ZB indium phosphide, Cr_In defect, μ_tot(q = 0) = 3 μB, μ_tot(q = -1) = 4 μB
functional: HISS + one-dimensional multiphonon theory with HSE06 coupling
remark: from an extrapolated curve; other routes probably dominate; such values missed their lab check badly, and real capture can be far faster
direct nonradiative multiphonon hole capture cross section at T = 300 K, initial charge state -1: 1.9e-17 cm²

diamond cubic silicon, (O_i–Pt_Si) defect complex, lowest-energy structure taken separately for each charge
functional: r²SCAN
lowest principal value of the defect elastic dipole, q = +1, Fermi energy at the valence-band maximum (expansion positive): -0.3 eV
intermediate principal component of the defect elastic dipole in charge state +1, Fermi energy at the valence-band maximum, positive for a defect that expands the host: 1.6 eV
highest elastic dipole principal value for the defect with charge +1, Fermi level at the top of the valence band (expansion positive): 18.5 eV

SrTiO3-based perovskite alloy with 1 Ba on the Sr sublattice and 1 Zr on the Ti sublattice per 8 formula units, one quasi-random cell, stress-free, space group R3, pseudocubic axes a ≤ b ≤ c, single domain at 0 K and fixed strain
functional: GGA-PBEsol
remark: the same calculation in r2SCAN+rVV10 missed its lab check; the cell is polar, so this may be a frozen ferroelectric's response; omits the quantum motion that keeps real SrTiO3 non-polar
smallest principal component of the static permittivity tensor: 60.5
principal static dielectric constant ε2 (ε1 ≤ ε2 ≤ ε3): 95.1
largest principal component of the total (electronic + ionic) static dielectric tensor: 95.1

reaction NiCp(NO)* + H* → Ni(NO)* + CpH* on Al-terminated NiAl(100)
functional: RPBE//rev-vdW-DF2
remark: this method puts whole depositions too far uphill; an adsorbate's ring lies on the surface, and has nearly left its metal
energy of reaction with all species adsorbed separately: -0.73 eV

the reaction SiH3N(CH3)2* → SiH2N(CH3)2* + H* on Si-terminated C54-TiSi2(111) precovered with 3.9 (Cp) per nm², 1.82 nm² cell
functional: RPBE//rev-vdW-DF2
remark: the layer has a lower arrangement that the search missed; getting through the layer probably has a higher barrier; it binds differently on the clean surface; the clean surface's cell may differ in width
ΔEa,app (covered − clean), with gas-phase reference states: 1.82 eV

ScAl (Pm-3m, No. 221), interstitial B diffusion, highest TS for 3D diffusion, B coordination: 3 Al + 2 Sc, off-lattice host Al
functional: r²SCAN
closest B-Al contact: 2.05 angstrom
closest B-Sc contact: 2.36 angstrom
B offset from the closest perfect-lattice Al position (a vacancy): 1.26 angstrom
boron hopping distance: 1.19 angstrom

Ga-Zn-O in the amorphous phase (Ga:Zn at. ratio 1:5), O atom (bonded to 4 Zn at 1.98 to 2.04 Å), quenched structure 4, no defects
functional: LAK on r2SCAN geometries
remark: such values missed their lab check; a learned potential made the glass
¹⁷O C_Q: -1.46 MHz

3C-silicon carbide, Pt_Si defect, 3C polytype, charge 0, spin 1, about Cs symmetry, nucleus: C with 4 Si at 1.88 to 1.89 Å, 4.76 Å from the atom with the most spin, mean of 4 alike, the higher in isotropic coupling's size of 2 such
functional: PBEsol on HSE06 geometries
remark: the ground state is unsure
A_iso(¹³C): 6.21 MHz
axial component b of the carbon-13 hyperfine tensor (A∥ = a + 2b): 0.73 MHz
atomic spin population (Voronoi partitioning): 0.014 electrons

bare α-Al2O3 (1-102) substrate, C atom (in C2H3O2; bonded to 2 O and C) of reacted acetic acid (split into C2H3O2 (on Al) and H (on O)), at a coverage of 0.82/nm²
functional: HSE06 ΔSCF on r2SCAN+rVV10 geometries
remark: other products may be lower; less sure, as electrons probably drifted into a level that the hole pulls down
binding energy Eb of the carbon 1s level with respect to the vacuum level of the surface without adsorbates (calibrated to one measured line): 294.83 eV

van der Waals bilayer of MoSSe in AbA BcB registry with the S sides of its two S-Mo-Se layers facing each other, 2 GPa pressure applied perpendicular to the layers, first letter is the lowest site, anion sites in capitals
functional: HSE06 on r2SCAN+rVV10 geometries
remark: not checked against measurements
K-point splitting of the top two valence bands: 96 meV
average electrostatic potential at the top-layer atoms relative to the bottom-layer atoms: -89.0 mV

TaCl5 on C-type (bixbyite) In2O3(111) after fluorination to 3.4 bridging F per square nanometre, 0.56 intact molecules per nm²
functional: r2SCAN+rVV10
remark: not checked against measurements; a bond of the surface opens
adsorbate binding energy Eb (more negative = stronger binding): -2.27 eV

In-Zn-O in the amorphous phase (In:Zn at. ratio 2:1), In atom (bonded to 5 O; 3.87 Å from the defect) at an O vacancy with one H 3.7 Å away (charge -1; as H on metal; the missing O was bonded to 1 In and 2 Zn; the metals nearest to the vacant site are Zn at 1.7 Å, In at 1.8 Å, Zn at 1.8 Å, Zn at 3.0 Å and In at 3.4 Å)
functional: LAK on r2SCAN geometries
remark: such values missed their lab check, which had only other elements; a learned potential made the glass; it may ionize in a larger cell; metals trap two of the electrons, and in HSE06 such forms are almost never as stable as charge +1
¹¹⁵In NQCC (C_Q): 158 MHz

surface reaction NH(ads) → H(ads) + N(ads) on Si/Ti-terminated Ti5Si3(0001)
functional: RPBE//rev-vdW-DF2
remark: not checked against measurements; the program warned about an electronic state; an adsorbed atom has sunk below the surface
energy of reaction with all species adsorbed separately: -2.40 eV

encounter complex for gas-phase conversion of PtH3F3 and AlH3 into PtH4F2 and AlH2F by ligand exchange, triplet state
functional: r2SCAN-D4//ωB97X-D3(BJ)
remark: not checked against measurements; a species has a lower, rearranged form; strong spin-orbit coupling is left out
298 K enthalpy referenced to the isolated reactants: -551.0 kJ mol⁻¹

Al2O3/In0.5Ga0.5As(110) stack, Ga dangling bond (backed by three As) with Si in place of the Ga (charge +2; 1.4 Å into the In0.5Ga0.5As from the interface; nearest its centre are Si at 0.0 Å, As at 2.3 Å and As at 2.3 Å) in a stack
functional: PBEsol on HSE06 geometries
remark: atoms' shifts narrowly missed their lab check; one small model of the interface; the alloy is an ordered stand-in
defect-induced In 3d BE shift without final-state effects (mean of 2 atoms 4.2 Å from the defect center): 0.51 eV
defect-induced initial-state O 1s core-level shift for one atom 4.2 Å from the defect center: 0.32 eV
defect-induced As 3d BE shift without final-state effects (mean of 2 atoms 4.3 Å from the defect center): 0.44 eV
defect-induced initial-state O 1s core-level shift for one atom 4.4 Å from the defect center: 0.37 eV
defect-induced initial-state As 3d core-level shift for one atom 4.5 Å from the defect center: 0.39 eV
defect-induced initial-state O 1s core-level shift for one atom 4.6 Å from the defect center: 0.38 eV

α-quartz germanium dioxide, La_i defect, in the most stable geometry along its diffusion pathway
functional: r²SCAN
remark: a rival form or path lies close; depends on the cell's size; not checked against measurements
relaxation volume ΔV_rel of the +3 charge state, Fermi energy at the valence band edge: 24.6 Å^3
charge-state +3 relaxation volume, Fermi level pinned to the conduction band edge: 44.6 Å^3

gas-phase ligand exchange Ti(N(CH3)2)2Cl2 + Si2H6 → TiH(N(CH3)2)2Cl + SiH3SiH2Cl
functional: ωB97M-V//ωB97X-D3(BJ)
ratio of the Eckart tunneling-corrected to the uncorrected rate constant for the highest TS at 100 °C: 1
ratio of the Eckart tunneling-corrected to the uncorrected rate constant for the highest TS at 200 °C: 1
ratio of the Eckart tunneling-corrected to the uncorrected rate constant for the highest TS at 300 °C: 1
ratio of the Eckart tunneling-corrected to the uncorrected rate constant for the highest TS at 400 °C: 1

aqueous [GeCl3]⁻, trigonal pyramidal, singlet
functional: B3LYP-D4/C-PCM with no outer waters
zero-point energy: 6.9 kJ mol⁻¹
CN of Ge: 3

the reaction H2* → 2 H* on Mo(321) precovered with 1.8 C6H6 per nm², 1.67 nm² cell
functional: RPBE//rev-vdW-DF2
activation energy of the reverse reaction from the separately adsorbed products: 1.21 eV
energy of the activated complex relative to the reactant in the gas phase: -0.01 eV

amorphous GeSe, reaction Ge-Ge + H2O → Ge-OH + H-Ge of one molecule with one Ge-Ge bond, at one 2.59 Å bond picked for a low transition state and for a low product, with the attacked Ge bonded to 2 Se and 1 Ge, and the leaving Ge to 3 Se and 1 Ge at angles of 107°, 116° and 122° to the bond
functional: r2SCAN+rVV10
remark: this method missed its lab check on reaction energies; a learned potential made the glass
ΔrG at 25 °C and gas partial pressures of 1 bar each: 0.51 eV
ΔrG at 400 °C and gas partial pressures of 1 bar each: 1.07 eV
ΔrG at 900 °C and gas partial pressures of 1 bar each: 1.75 eV

purple plague (Fm-3m, No. 225), substrate-free layer, 2.97 nm thick, parallel to the (110) plane, 14-layer slab at 300 K, current in the [1-10] direction, from site projections within atomic spheres
functional: r²SCAN
fraction of the ballistic conductance carried by layer 7 from the top (Al/Au): 6.8 %

cobalt monosilicide (P2_13, No. 198), B at a vacancy trap on the Si sublattice, B coordinated by 7 Co and 6 Si
functional: r²SCAN
closest B-Co contact: 2.18 angstrom
closest B-Si contact: 2.66 angstrom
B offset from the closest perfect-lattice Si position (a vacancy): 0.08 angstrom

aqueous SiF3-CH2SiH3 + H3PO4 reaction (Si-C cleavage, SiC or SiCO cluster model), microsolvated by 3 extra waters, 1 mol/L etchant, associative route
functional: PBE0-D3(BJ)/SMD//B3LYP-D4
remark: this method missed its lab check
maximum Gibbs energy rise from the reactants or any minimum to a later transition state at 25 °C: 148.6 kJ mol⁻¹
log10 of the per-bond transition state theory rate in s⁻¹ at 25 °C in 1 M etchant: -13.2

CH3CCHC* → CH2CCHC* + H* step on the (101) face of Al/Cu-terminated θ-CuAl2
functional: r2SCAN+rVV10//rev-vdW-DF2
remark: the same calculation in rev-vdW-DF2 missed its lab check
intrinsic activation energy of the surface step, from the adsorbed reactant: 1.39 eV

layered hexagonal (held flat) AlN with Zn on 16.7% of the cation sites and Zr on 16.7% of the cation sites, clamped to the wurtzite phase's (0001) plane at -1% biaxial strain, one quasi-random Al32Zn8Zr8N48 cell
functional: r2SCAN+rVV10
effective CN of N: 3.3
average length of bonds to N: 1.857 angstrom

Ga-Zn-O in the amorphous phase (Ga:Zn at. ratio 1:2), O atom (bonded to 1 Ga and 2 Zn; 2.68 Å from the defect) at an O vacancy (charge +2; the missing O was bonded to 4 Zn; nearest metals Zn at 2.4 Å, Zn at 2.5 Å, Zn at 2.7 Å, Zn at 2.8 Å and Zn at 3.2 Å)
functional: r²SCAN
remark: such values missed their lab check; a learned potential made the glass
¹⁷O C_Q: 3.42 MHz
electric-field-gradient (EFG) asymmetry η: 0.50

a parallel bilayer of GaSe in AbbA BccB stacking, at +4% biaxial strain, sites lettered from the bottom, anions in capitals
functional: rev-vdW-DF2 with spin-orbit coupling
remark: not checked against measurements
valence band edge Ev relative to the upper vacuum level (at fractional position 0.19 along the line from Γ to K): -5.559 eV
layer 1 character of the valence-band maximum (bottom layer = 1): 49 %
layer 2 character of the valence-band maximum (bottom layer = 1): 51 %
E_CBM at Γ w.r.t. the vacuum above the top surface: -4.970 eV
share of the CBM partial charge density in layer 1 from the bottom: 48 %
share of the CBM partial charge density in layer 2 from the bottom: 52 %

(110) ZnF2 with one additional ZnF2 unit, reaction Zn* + 2 F* + H(Me2amd)(g) → ZnF(Me2amd)(g) + HF(g) (Me2amd = N,N'-dimethylacetamidinate) at the added Zn atom (originally bonded to 5 F), surface unit cell of 1.65 nm²
functional: rev-vdW-DF2//r2SCAN+rVV10
remark: r2SCAN+rVV10 missed its lab check on which materials etch
overall ΔE per removed atom: 1.71 eV

titanium (P6_3/mmc, No. 194), isolated [2-1-10] wire in vacuum, 0.47 nm in diameter,, 3 atoms per unit cell
functional: r²SCAN
remark: magnetic here, unlike the bulk, perhaps spuriously
average change in bond distances from the unrelaxed bulk cut to the optimized geometry: -4.9 %
largest center-to-center distance between atoms across the nanowire: 2.3 angstrom

W deposition on an W(110) substrate by thermal ALD with sequential exposures to W(CH3)6 and then H2O, doses: 10 Pa for 2 s then 100 Pa for 10 s, with 5 s purges
functional: a mean-field microkinetic model on optB88-vdW//rev-vdW-DF2 (worse than guessing on published processes)
remark: this model missed its lab check; the model has no sink for the precursor's carbon, so any that stays limits growth; no sign that the precursor is stable; saturation is unsure, as dense layers rebuild the surface
T_max of the ALD window (temperature scan from 50 to 400 °C): 400 °C

β-Si3N4(0001) with 6.0 NH2 and 6.0 NH per nm², etch step (*N)ZrF3 + HCl(g) → *NH + ZrClF3(g) (HCl breaking the last Zr-N back bond; once the site has reacted with 2 HF; Zr in place of the reacting Si atom; the site also has a dative bond to *NH2), 1.50 nm² cell
functional: HSE06-D3(BJ)//r2SCAN+rVV10
remark: not checked against measurements
energy of reaction for infinitely separated reactants and products: 0.69 eV

single indium adatom at an A-type step, with its square microfacet, on Rh(111)
functional: r2SCAN+rVV10
remark: this method missed its lab check on metal adatoms; the slab's magnetism may be an artefact
adsorption energy of the adatom attached to the step from the lower terrace, free-atom reference (negative = bound): -4.750 eV